First-principles data

According to DFT (r2SCAN), tetragonal Ge₂NbRu₃ (110) [P4/mmm, #123] (8.5 Å film) has a calculated energy gap of 0.00 eV.
At the hybrid DFT (HSE06) level, the (11-20) surface of Cd2Zn2Se3Te [R3m] (4.2 Å film) shows a calculated energy gap of 2.91 eV.
According to hybrid DFT (HSE06), hexagonal Ge₂In₃Mg₃Ni (101̄0) [P6̄2m, #189] (18.8 Å film) has a calculated energy gap of 0.00 eV.
At the HSE03 level, a (100)-cut slab of Ca₂GeNi₂ (about 9 Å thick (on the ordered crystal's own axes)) shows a calculated energy gap of 0.00 eV.
According to hybrid DFT (HSE06), orthorhombic Mg₂ScSn₃ (100) [Cmmm, #65] (9.0 Å film) has a calculated energy gap of 0.00 eV.
According to PBEsol+DMFT, the (100) surface of ZrCo2As2 [P4/nmm] (4.0 Å film) has a calculated energy gap of 0.00 eV.
According to DFT (PBEsol), monoclinic HgSeTe₄Zn₄ [Cm, #8] has a calculated energy gap of 0.44 eV.
According to DFT (PBEsol), orthorhombic Mn₄Ni₅Pd [Pmmm, #47] has a calculated energy gap of 0.00 eV.
According to DFT (PBEsol), rhombohedral AsCuGeS [R3m, #160] has a calculated energy gap of 0.00 eV.
According to hybrid DFT (HSE06), trigonal CdPb₂SeTe₂ (112̄0) [P3m1, #156] (6.6 Å film) has a calculated energy gap of 1.19 eV.
According to hybrid DFT (HSE06), cubic IrNaSnTi [F4̄3m, #216] has a calculated energy gap of 1.71 eV.
According to DFT (r2SCAN), monoclinic NbO₇SbSr₂ [Cm, #8] has a calculated energy gap of 2.79 eV.
At the hybrid DFT (HSE06) level, monoclinic Mg₂O₈V₃ (100) [C2/m, #12] (9.8 Å film) (remark: doubtful: the cell isn't fully relaxed) shows a calculated energy gap of 2.37 eV.
At the HISS+SOC level, tetragonal Al₃RhRu₂ (110) [P4/mmm, #123] (6.3 Å film) shows a calculated energy gap of 0.00 eV.
According to hybrid DFT (HSE06), tetragonal Ag₂BaBi₂ (100) [P4/nmm, #129] (7.4 Å film) has a calculated energy gap of 0.00 eV.
At the HSEsol level, rhombohedral Ca₄MgTe₅ (112̄0) [R3̄m, #166] (8.8 Å film) shows a calculated energy gap of 2.48 eV.
At the hybrid DFT (HSE06) level, monoclinic PdTa₄V₄ [Cm, #8] shows a calculated energy gap of 0.00 eV.
At the DFT (r2SCAN) level, the (100) surface of Ga4AlPSb4 [Imm2] (8.5 Å film) shows a calculated energy gap of 0.56 eV.
At the HSE12s level, orthorhombic AlAs₂Ga₃In₂Sb₄ [C222, #21] shows a calculated energy gap of 0.00 eV.
At the hybrid DFT (HSE06) level, hexagonal BiInN₂Ti₄ (112̄0) [P6̄m2, #187] (6.4 Å film) shows a calculated energy gap of 0.00 eV.
At the HISS level, monoclinic As₃Cd₂PSi₂ [C2, #5] shows a calculated energy gap of 2.01 eV.
According to HISS, monoclinic CGe₂La₂Mn₂ (010) [C2/m, #12] (10.2 Å film) has a calculated energy gap of 0.00 eV.
At the BEEF-vdW level, tetragonal Co₂FeNi (110) [P4mm, #99] (3.5 Å film) shows a calculated energy gap of 0.00 eV.
At the HSEsol level, tetragonal F₂Fe₂OSe₂Sr₂ (100) [I4/mmm, #139] (4.0 Å film) shows a calculated energy gap of 1.77 eV.